Simulation summary

| Crystal | Space group | Case | Method | Remark | Result | measured |
|---|---|---|---|---|---|---|
| Si2ICl | P3m1 | - | r2SCAN+rVV10 | - | calculated density 3.24 g/cm^3; energy above the convex hull of competing phases 111 meV per atom; cohesive energy (E_coh) 3.59 eV per atom | - |
| tetragonal Na2SrP4O12 | P4/nbm, No. 125 | - | r²SCAN | - | LTC in the direction of easiest heat flow at 300 K from the phonon Boltzmann equation at the r2SCAN level 2.20 W/m·K; κ-weighted median phonon MFP (r2SCAN, BTE, 300 K) 10.1 nm; isotopically pure average lattice thermal conductivity at 300 K (r2SCAN, BTE) 2.07 W/m·K; 4-phonon to total scattering rate ratio for heat-carrying modes (phonon BTE, r2SCAN, 300 K) 19 % | - |
| half-Heusler TiPtSn | - | temperature: 300 | Boltzmann equation in PET-MAD, on a structure that the potential relaxed and DFT didn't | - | average lattice thermal conductivity at 300 K from the Boltzmann transport equation with a machine-learned potential 13.17 W/m·K; κL along the highest-κL direction (BTE, MLIP, 300 K) 13.17 W/m·K; lattice thermal conductivity along the least conductive direction at 300 K (BTE, machine-learned potential) 13.17 W/m·K; κL,max/κL,min at 300 K (MLIP, BTE) 1.00; average lattice thermal conductivity without isotope scattering at 300 K from the Boltzmann transport equation with a machine-learned interatomic potential 13.50 W/m·K; average phonon linewidth-to-frequency ratio at 300 K from the Boltzmann transport equation with a machine-learned interatomic potential 0.6 % | - |
| tetragonal CaCu4P2 | P4_2/mnm, No. 136 | - | PBEsol, at 300 K with vibrations | - | atomic volume at 300 K with phonon contributions (PBEsol) 14.04 Å³ per atom | - |
| BaBe2SiP | I4mm | - | PBEsol | - | total magnetic moment per atom 0.00 μB/atom | - |
| orthorhombic CsYHgSe3 | Cmcm, No. 63 | - | r2SCAN+rVV10 | - | calculated density 5.91 g/cm^3; energy above the convex hull of competing phases -12 meV per atom; cohesive energy (E_coh) 3.79 eV per atom | density 5.954 g/cm³ (orthorhombic, single crystal, 153 K, calculated from X-ray cell) |
| cristobalite-type GeO2 | P4_12_12, No. 92 | - | r²SCAN | - | calculated density 3.94 g/cm^3; energy above the convex hull of competing phases 72 meV per atom; cohesive energy (E_coh) 4.93 eV per atom | GeO2 (amorphous): density 3.604 g/cm³; GeO2 (phase not stated): cohesive energy 5.01 eV per atom (heats of formation) |
| tetragonal BaMg4Ge2 | P4_2/mnm, No. 136 | - | r2SCAN+rVV10 | - | heat of formation -0.39 eV per atom | - |
| trigonal CsHgBrCl2 | P3_221, No. 154 | - | r2SCAN+rVV10 | - | atomic volume 32.6 Å³ per atom | - |
| BeGeAs2 | I-42d | - | HSE06 | - | heat of formation -0.25 eV per atom | - |
| Nb6GaTe | Pm-3 | (100) surface | PBEsol | - | vacuum work function 3.90 eV | - |
| monoclinic SbOCl | P2_1/c, No. 14 | - | r2SCAN with independent particles and HSE06's gap, where absorption reaches 1 per μm | by direct transitions alone, 0.21 eV above the indirect gap | E(α = 1 μm⁻¹) 4.43 eV | - |
| hexagonal CaAs | P6_3/mmc, No. 194 | - | r2SCAN+rVV10, for the best-conducting or the mean polarisation | - | interband onset energy (interband ε₂ = 1, best-conducting or average polarisation) 2.05 eV | - |
| trigonal CaAl2Si2 | P-3m1, No. 164 | - | r2SCAN+rVV10 | - | heat of formation -0.36 eV per atom | - |
| rock-salt InP | Fm-3m | - | PBEsol | - | clean-limit coherence length 73 nm; electron–phonon coupling constant times mean square phonon energy 303 meV²; relative width of the superconducting gap distribution on the Fermi surface 66 %; London magnetic penetration depth of the defect-free crystal 40 nm; logarithmic average phonon frequency ω_log 16.4 meV | - |
| tetragonal ordered Cd0.75Zn0.25Al2Te4 | P-4, No. 81 | - | r2SCAN+rVV10 | - | atomic volume 31.8 Å³ per atom | - |
| monoclinic MoO2 | - | wavelength: 633, thickness: 200 | PBEsol | - | yellowness (b*) 9; chroma 19; solar absorptance of a flat surface 56 %; visible light transmittance of a film 200 nm thick 1 %; bandwidth of hyperbolic dispersion 0.00 eV; 633 nm reflectivity contrast between light polarizations 23 points | - |
| BaAl2 | P6/mmm | - | r²SCAN | - | total magnetic moment per atom 0.00 μB/atom | - |
| L12 NbRh3 | - | - | PBEsol | - | minimum eigenvalue of the electron-phonon resistivity tensor ρe-ph at 300 K 8.11 micro-ohm cm; resistivity anisotropy ρ_max/ρ_min 1.00; phonon-limited electrical resistivity at 77 K from the Ziman formula 0.98 micro-ohm cm; temperature coefficient of resistivity (TCR) due to electron-phonon scattering at 300 K 0.37 % per K; electron mean free time in the Drude model at 300 K 18.3 fs; plasma frequency (PBEsol) 5.74 eV | - |
| monoclinic LaTaO4 | C2/c, No. 15 | - | r²SCAN | - | theoretical bandgap energy 4.63 eV | - |
| K4BaV2S8 | Ibam | - | HSE06 | - | theoretical bandgap energy 2.50 eV | - |
| rutile RuO2 | - | wavelength: 633, thickness: 200 | PBEsol, from the optical spectrum | - | ħω_p (Drude) 3.65 eV | plasma energy 5.22 eV (Drude term of Drude-Lorentz fit, bulk) |
| rhombohedral TaTeS | R3m, No. 160 | - | rev-vdW-DF2 | - | heat of formation -0.70 eV per atom | - |
| monoclinic NiSbAs | Cc, No. 9 | - | HSE06 | - | theoretical direct band gap 1.10 eV; theoretical fundamental gap including spin–orbit effects 0.77 eV | - |
| rhombohedral Ge2As | R-3m, No. 166 | - | r2SCAN+rVV10 | - | total magnetic moment per atom 0.00 μB/atom | - |
| Zr3In | I4/mmm | - | r2SCAN, from the Fermi surface | - | average plasma frequency ωp 3.69 eV | - |
| (100)-oriented orthorhombic TaNiAs2 surface | Pnma, No. 62 | no spin | r²SCAN | - | specific surface energy 0.92 J m-2 | - |
| tetragonal Ta2Te | P4/nmm, No. 129 | - | r²SCAN | - | minimum eigenvalue of the electron-phonon resistivity tensor ρe-ph at 300 K 182.55 micro-ohm cm; resistivity anisotropy ρ_max/ρ_min 3.99; ρph(77 K) from Ziman's formula with r2SCAN 48.01 micro-ohm cm; phonon-limited temperature coefficient of resistivity α (r2SCAN, 300 K) 0.35 % per K; Drude relaxation time at 300 K (r2SCAN) 4.1 fs; plasma energy ħω_p (r2SCAN) 2.23 eV | - |
| orthorhombic Na5SbS4I2 | Amm2, No. 38 | - | r2SCAN+rVV10 | - | heat of formation -1.07 eV per atom | - |
| monoclinic Tl2CdHfSe4 | C2/c, No. 15 | - | r2SCAN+rVV10 | - | electron effective mass m* 0.49 m_e | - |
| tetragonal NaYF4 | P4/mmm, No. 123 | - | HSE06 | - | theoretical direct band gap 9.46 eV | - |
| B27 FeB | - | - | r²SCAN | - | heat of formation -0.25 eV per atom | formation enthalpy -71.13 kJ/mol (298 K) |